Simulation summary

crystal	space group	system	method	remark	result
Ba4AsTe2Br	I4/mmm, #139	-	MS-B86bl	-	formation energy -1.78 eV/atom
Cu5Sn	R32	-	LDA	doubtful: it includes the strain energy of another functional's geometry	formation energy 0.04 eV/atom
Sc3CuSiSe7	P6_3, #173	-	PBEsol	-	volume 20.3 Å³/atom
InSnO3	P-31m, #162	-	r2SCAN	-	electron effective mass 0.23 m_e
ZnIn8	I4/mmm, #139	-	PBEsol	-	formation energy 0.04 eV/atom
Ca2ZrPbO6	P2_1/c, #14	-	SevenNet-0 (machine-learned potential)	-	elastic Debye temperature 452.7 K
GaAsS4	I-4, #82	lattice parameters set to InAsS4 values	HSE06	-	elastic constant C33 34.45 GPa; elastic constant C44 17.83 GPa; Poisson's ratio (Hill average) 0.150; longitudinal speed of sound in a polycrystal 3.331 km/s; transverse speed of sound in a polycrystal 2.138 km/s; elastic Debye temperature 232.8 K
La6UO12	R-3, #148	+0.5% equibiaxial strain in (0001)	r2SCAN	without LO-TO splitting	highest zone-center phonon 689 cm-1
AuSe2Br6	P-1, #2	under 4 GPa	rev-vdW-DF2	-	volume 25.8 Å³/atom
Sr3Ag2Zn2P4	P-3m1, #164	-	r2SCAN	-	volume 22.3 Å³/atom
PtAgCuAl	Pmmm, #47	-	LAK	-	density of states within about 0.2 eV of the Fermi level 0.340 states/eV per atom; mean Fermi velocity 7.739 10⁵ m/s
Li2AgF3	P-3m1	-	HSE06	-	calculated smallest direct gap 4.292 eV; hole mass (harmonic mean over directions) 2.785 m_e; median energy of the optical transitions 13.38 eV
tetragonal CaTiO3 perovskite	-	uniaxial strain ε = -0.75% along [110]	r2SCAN	-	lowest optical phonon at the zone centre (negative if imaginary) -103.4 cm⁻¹
Lu3ScO6	R-3	-	HSE06	-	calculated smallest direct gap 5.919 eV
UMo4C4	I4/m, #87	-	SevenNet-l3i5 (machine-learned potential)	-	volume 12.2 Å³/atom
Zr3Ni4Ge4	Immm	-2.4% biaxial strain in the (001) plane	PBEsol	-	density of states within about 0.4 eV of the Fermi level 0.445 states/eV per atom; energy relative to the unstrained cell 19.70 meV/atom; mean in-plane stress, positive in tension -8.973 GPa